formula  space group  case  method  remark  result
Pd2Bi  P-62m  (10-10) surface, 20.0 Å film  DFT-r2SCAN  -  surface energy σ 0.85 J/m²
Au4GeMg5  P4/mmm, No. 123  neutral Va_Mg defect (site 2 of 3), 40-atom cell  DFT-r2SCAN  -  DOS within ~0.4 eV of EF 0.265 states/eV per atom
Mg2IrCuO6  R3  Ni substituting for Cu, 1 in 4  r2SCAN+rVV10  -  spin polarization around the Fermi energy 21.06 %; total spin moment per cell 0.711 μB; largest local spin magnetic moment μ_spin 1.287 μB
HfS2Se6Sn3  Pm, No. 6  Te_S defect (next to 3 Sn), 1 in 8  rVV10  -  calculated HOMO-LUMO gap 0.000 eV
As9Cs2Mg12Rb  Cmmm, No. 65  -  DFT-PBEsol  -  hole effective mass (harmonic mean over directions) 0.901 m₀; formation energy referenced to the P4/mmm phases of CsMg4As3 and RbMg4As3 0.539 meV per atom
Cu2Sb2Se5  C2/m, No. 12  -  DFT (LDA)  -  calculated band gap 0.00 eV
Ni2Se3  R-3c  (10-11) surface, 10.0 Å film  HISS  doubtful: it includes the strain energy of another functional's geometry  surface energy σ 0.51 J/m²
Ge3N4 (germanium nitride)  I41/amd, No. 141  Mo_Ge defect (6-fold site), 1 in 12  DFT-r2SCAN  doubtful  largest local spin magnetic moment μ_spin 1.237 μB
CF3Sc3  R-3, No. 148  sheet, 1 layer  PET-MAD-S 1.6 (machine-learned potential)  doubtful: it includes the strain energy of another functional's geometry  heat of formation -2.68 eV per atom
Ga3InSe4Te2  Cm, No. 8  -  r2SCAN+D4  -  calculated largest gap near EF 0.990 eV; calculated HOMO-LUMO gap 0.990 eV
CrMgO3  R-3, No. 148  Bi_Cr defect, 1 in 8  DFT-PBEsol  -  ΔE_sub 3.54 eV
MoNbS8W2  Pmm2, No. 25  neutral Nb_i defect, 24-atom cell  rev-vdW-DF2  doubtful: the cells may differ in a second way, such as a distortion that only some of them made, so their differences needn't come from the stated change  DOS within ~0.4 eV of EF 0.270 states/eV per atom